r²SCAN+rVV10 gives Ge-substituted Hf0.5Zr0.5O2 (monoclinic, P21/c) with a Ge cation fraction of 6.25% (epitaxially strained to the (111) plane of the polar phase at +2% biaxial strain, in its own lowest-energy orientation, single Hf15Zr15Ge2O64 SQS) (remark: not checked against measurements) a shortest edge length of the pseudo-cubic unit cell of 4.949 Å, an intermediate pseudocubic lattice parameter of 5.141 Å and a largest pseudocubic lattice parameter of 5.284 Å.
r2SCAN gives HfO2:Be (3.12 cat%) in the monoclinic P21/c phase with compensating V_O on 1.56% of sites (epitaxially strained to the (001) plane of the polar phase at +2% biaxial strain, in its own lowest-energy orientation, single Hf31BeO63 SQS) (remark: not checked against measurements) a shortest edge length of the pseudo-cubic unit cell of 5.107 Å, an intermediate pseudocubic lattice parameter of 5.146 Å and a largest pseudocubic lattice parameter of 5.353 Å.
PBEsol gives monoclinic (P21/c) Hf0.5Zr0.5O2 with Y on 6.25% of the cation sites and compensating vacancies on 1.56% of the O sites (clamped to the polar phase's (001) plane at +3% biaxial strain, in its own lowest orientation, one quasi-random Hf15Zr15Y2O63 cell) (remark: not checked against measurements) a shortest edge length of the pseudo-cubic unit cell of 5.119 Å, an intermediate pseudocubic lattice parameter of 5.201 Å and a largest pseudocubic lattice parameter of 5.411 Å.
PBEsol predicts that tetragonal P42/nmc ZrO2 with N occupying 6.25% of anion sites and compensating V_O on 3.12% of O sites (Zr32O58N4 cell at its equilibrium lattice parameters) (remark: not checked against measurements) has a shortest edge length of the pseudo-cubic unit cell of 5.069 Å, an intermediate pseudocubic lattice parameter of 5.080 Å and a largest pseudocubic lattice parameter of 5.140 Å.